First-principles data

NpO7Rb12 (#148) was studied in r2SCAN+rVV10, where its formation energy from the elements equals -1.5 eV atom⁻¹.

Within r2SCAN, BaPdZn2Ga (P4/mmm) is found to have a formation energy from the elements of -0.4 eV atom⁻¹.

Within r2SCAN, CaNa2O7P2 (#2) is found to have a formation energy from the elements of -2.7 eV atom⁻¹.

Ba3Ga2NbO9 (#164) was studied in r2SCAN, where its formation energy from the elements equals -2.7 eV atom⁻¹.

Within r2SCAN, Ga2Nb3 (#127) is found to have a formation energy from the elements of -0.4 eV atom⁻¹.

Within r2SCAN, La6MgY (#123) is found to have a formation energy from the elements of 0.0 eV atom⁻¹.

TaMo3Ga2C2 (P3m1) was studied in r2SCAN, where its formation energy from the elements equals -0.2 eV atom⁻¹.

AlBa3N3 (#176) was studied in r2SCAN, where its formation energy from the elements equals -0.9 eV atom⁻¹.

NaLiIrCl6 (P-31c) was studied in r2SCAN, where its formation energy from the elements equals -1.3 eV atom⁻¹.

Within r2SCAN+rVV10, NiSr8Zn2 (#12) is found to have a formation energy from the elements of 0.0 eV atom⁻¹.

Within r2SCAN, FrH3O6Se2 (#1) is found to have a formation energy from the elements of -1.1 eV atom⁻¹.

Within r2SCAN+rVV10, C10H8F3LiN4O (#2) is found to have a formation energy from the elements of -0.4 eV atom⁻¹.

Within r2SCAN, Sc3Co2Sn4 (C2/m) is found to have a formation energy from the elements of -0.4 eV atom⁻¹.

CCr2Ir (#194) was studied in r2SCAN, where its formation energy from the elements equals -0.1 eV atom⁻¹.

MgPt2Zn5 (#71) was studied in r2SCAN, where its formation energy from the elements equals -0.4 eV atom⁻¹.

Ba3In2Al3 (P63/mmc) was studied in r2SCAN, where its formation energy from the elements equals -0.4 eV atom⁻¹.

Within r2SCAN+U, Ac4Al3O12V (#229) is found to have a formation energy from the elements of -3.6 eV atom⁻¹.

Within r2SCAN, AuScZr2 (#99) is found to have a formation energy from the elements of -0.4 eV atom⁻¹.

CuMg2Pt3 (#65) was studied in r2SCAN, where its formation energy from the elements equals -0.7 eV atom⁻¹.

GaMg4Pt2Si (#187) was studied in r2SCAN, where its formation energy from the elements equals -0.7 eV atom⁻¹.

Co2GaIr6 (#136) was studied in r2SCAN, where its formation energy from the elements equals 0.0 eV atom⁻¹.

Within r2SCAN, CNb3Pd (#63) is found to have a formation energy from the elements of -0.4 eV atom⁻¹.

Within r2SCAN+rVV10, Cl7Cs3P (#127) is found to have a formation energy from the elements of -1.6 eV atom⁻¹.

Within r2SCAN, Ge2Mn6ScSn4 (#38) is found to have a formation energy from the elements of -0.2 eV atom⁻¹.

CaCuZn (#44) was studied in r2SCAN, where its formation energy from the elements equals -0.2 eV atom⁻¹.

Ba2BiNSr (#123) was studied in r2SCAN+rVV10, where its formation energy from the elements equals -1.0 eV atom⁻¹.

Rh2SbSc (#139) was studied in r2SCAN, where its formation energy from the elements equals -0.9 eV atom⁻¹.

Within r2SCAN+rVV10, HgS2Ta (#166) is found to have a formation energy from the elements of -0.9 eV atom⁻¹.

Within r2SCAN+rVV10, Cs4La3PuS8 (#166) is found to have a formation energy from the elements of -2.1 eV atom⁻¹.

FeMnSi2 (#123) was studied in r2SCAN, where its formation energy from the elements equals -0.2 eV atom⁻¹.

Within r2SCAN, C2Ca3Ni7 (#166) is found to have a formation energy from the elements of -0.1 eV atom⁻¹.

VZn (#123) was studied in r2SCAN, where its formation energy from the elements equals -0.1 eV atom⁻¹.